With CCSD(T)//PBE0-D3(BJ), we obtain for the gas-phase reaction Al(iPr-amd)I2 → Al(CH3CH(CH3)NC(CH3)NCHCH3)I2 + CH3 (iPr-amd: N,N'-diisopropylacetamidinate) (remark: not checked against measurements) a ΔH_298K of reaction of 332.6 kJ mol⁻¹.

With r2SCAN-D4//ωB97X-D3(BJ), we obtain for the gas-phase oxidative addition Ru(CO)3 + Si2H6 → Ru(SiH3)2(CO)3 (remark: the same calculation in ωB97M-V missed its lab check on transition metals' reaction enthalpies) a 298 K reaction enthalpy of -197.4 kJ mol⁻¹.

With r2SCAN-D4//ωB97X-D3(BJ), we obtain for gas-phase abstraction from Si(OCH$_{3}$)$_{4}$ by atomic hydrogen to form Si(OCH$_{2}$)(OCH$_{3}$)$_{3}$ and H$_{2}$ a 298 K reaction enthalpy of -43.0 kJ mol⁻¹.

With PBE0-D3(BJ), we obtain for the gas-phase reaction Al(iPr-amd)(CH3)2 → Al(CH3CH(CH3)NC(CH2)NCH(CH3)CH3)(CH3) + CH4 (iPr-amd: N,N'-diisopropylacetamidinate) (remark: not checked against measurements) a ΔH_298K of reaction of 143.8 kJ mol⁻¹ and a reaction entropy at 298 K and 1 bar of 128 J/(mol K).

With CCSD(T)//ωB97X-D3(BJ), we obtain for the bimolecular gas-phase exchange NbBr$_{5}$ + Al(CH$_{3}$)$_{3}$ → Nb(CH$_{3}$)Br$_{4}$ + Al(CH$_{3}$)$_{2}$Br (remark: not checked against measurements) a 298 K reaction enthalpy of -49.8 kJ mol⁻¹.

With r2SCAN-D4//PBE0-D3(BJ), we obtain for the gas-phase reaction SbH2(NEtMe) → SbH2(NHMe) + C2H4 (remark: not checked against measurements) a ΔH_298K for the reaction of 81.1 kJ mol⁻¹.

Calculations on the gas-phase reaction SiMe(NMe2)3 + HF → SiMeF(NMe2)2 + HNMe2 with CCSD(T)//PBE0-D3(BJ) (remark: not checked against measurements) yield a ΔH_298K for the reaction of -91.7 kJ mol⁻¹.

Calculations on the gas-phase reaction IrCp(CO)2 → IrCp(CO) + CO with r2SCAN-D4//PBE0-D3(BJ) (remark: not checked against measurements; a ground state's spin is unsure) yield a ΔH_298K of reaction of 299.6 kJ mol⁻¹.

Calculations on the gas-phase reaction Sn(OtBu)4 + H2S → Sn(OtBu)3(SH) + tBuOH with ωB97M-V//PBE0-D3(BJ) (remark: not checked against measurements) yield a ΔH_298K for the reaction of -21.5 kJ mol⁻¹, a ΔG (298 K, 1 bar) of -36 kJ mol⁻¹, a ΔG (500 K, 1 bar) of -48 kJ mol⁻¹ and a ΔG (700 K, 1 bar) of -60 kJ mol⁻¹.

Calculations on the gas-phase reaction AlH2(hfac) → AlH2 + hfac (hfac: hexafluoroacetylacetonate) with optB88-vdW//PBE0-D3(BJ) (remark: not checked against measurements) yield a ΔH_298K of reaction of 556.6 kJ mol⁻¹.

Calculations on the gas-phase reaction MoO2Br2 + cyclo[NHSiH2NHSiH2] → MoO2(cyclo[NSiH2NHSiH2])Br + HBr (second reactant: a molecular model of a silazane ring of two Si; surface modeled: silicon nitride) with CCSD(T)//ωB97X-D3(BJ) (remark: not checked against measurements; a structure keeps a stray imaginary mode) yield a 298 K reaction enthalpy of 16.0 kJ mol⁻¹.

With r2SCAN+rVV10//PBE0-D3(BJ), we obtain for the gas-phase reaction cyclo[CH2CH2CH2CH2CH2CH2] → cyclo[CH2CH2CH2CH2CHCH] + H2 (remark: not checked against measurements) a ΔH_298K of reaction of 122.9 kJ mol⁻¹.

Calculations on the gas-phase reaction Sn(iPr)(NMe2)3 + H2O → Sn(iPr)(NMe2)2(OH) + HNMe2 with r2SCAN-D4//PBE0-D3(BJ) (remark: not checked against measurements) yield a ΔH_298K for the reaction of -32.3 kJ mol⁻¹.

With CCSD(T)//PBE0-D3(BJ), we obtain for the gas-phase reaction GaH2F → GaH + HF (remark: not checked against measurements) a ΔH_298K for the reaction of 147.7 kJ mol⁻¹.

Calculations on the gas-phase reaction Al(dmap)I2 → Al(CH3NCH2CH(CH3)O)I2 + CH3 (dmap: 1-dimethylamino-2-propoxide) with RPBE//PBE0-D3(BJ) (remark: not checked against measurements) yield a ΔH_298K of reaction of 243.1 kJ mol⁻¹.

With CCSD(T)//PBE0-D3(BJ), we obtain for the gas-phase reaction SeF2 + NH3 → SeF(NH2) + HF (remark: not checked against measurements) a ΔH_298K for the reaction of -58.4 kJ mol⁻¹.

With rev-vdW-DF2//PBE0-D3(BJ), we obtain for the gas-phase reaction SiH3N(CH3)2 → SiHN(CH3)2 + H2 (remark: not checked against measurements) a ΔH_298K of reaction of 130.6 kJ mol⁻¹.

With ωB97M-V//PBE0-D3(BJ), we obtain for the gas-phase reaction CH3CH2CCH → CH2CCH + CH3 a ΔH_298K of reaction of 329.0 kJ mol⁻¹.

Calculations on the gas-phase reaction Al(CH3CH(CH2)CH3)2(acac) → Al(CH3CH(CH2)CH3)(CH3CHCH2)(acac) + CH3 (acac: acetylacetonate) with r2SCAN+rVV10//PBE0-D3(BJ) (remark: not checked against measurements) yield a ΔH_298K of reaction of 309.2 kJ mol⁻¹.

Calculations on the gas-phase reaction As(OtBu)3 + NH3 → As(NH2)(OtBu)2 + tBuOH with ωB97M-V//PBE0-D3(BJ) (remark: not checked against measurements) yield a ΔH_298K for the reaction of 28.2 kJ mol⁻¹, a ΔG (298 K, 1 bar) of 16 kJ mol⁻¹, a ΔG (500 K, 1 bar) of 5 kJ mol⁻¹ and a ΔG (700 K, 1 bar) of -6 kJ mol⁻¹.

Calculations on the gas-phase reaction SiH(CH3)3 → SiH(CH3)2 + CH3 with PBE0-D3(BJ) (remark: not checked against measurements) yield a ΔH_298K of reaction of 368.9 kJ mol⁻¹ and a reaction entropy at 298 K and 1 bar of 171 J/(mol K).

With ωB97M-V//PBE0-D3(BJ), we obtain for the gas-phase reaction SiH3Me → SiHMe + H2 a ΔH_298K for the reaction of 233.0 kJ mol⁻¹, a ΔG (298 K, 1 bar) of 192 kJ mol⁻¹, a ΔG (500 K, 1 bar) of 164 kJ mol⁻¹ and a ΔG (700 K, 1 bar) of 136 kJ mol⁻¹.

With r2SCAN-D4//ωB97X-D3(BJ), we obtain for the gas-phase silylation RuCp2 + SiH4 → Ru(SiH3)Cp + CpH (remark: not checked against measurements) a 298 K reaction enthalpy of 324.2 kJ mol⁻¹.

With PBE0-D3(BJ), we obtain for the gas-phase reaction AlMeCl2 + HF → AlFCl2 + CH4 a ΔH_298K for the reaction of -151.8 kJ mol⁻¹ and a reaction entropy at 298 K and 1 bar of -10 J/(mol K).